Calculated properties

compound & symmetry & case & functional & cubic forces at classical thermal displacements percent of harmonic & four phonon percent of heat carrying phonons scattering & tunnelling percent of conductivity \\
\hline
Cr1 Cu1 O8 P2 & P2$_{1}$/m, monoclinic & for T = 600 K & r2SCAN+U & 19 & 12 & 12 \\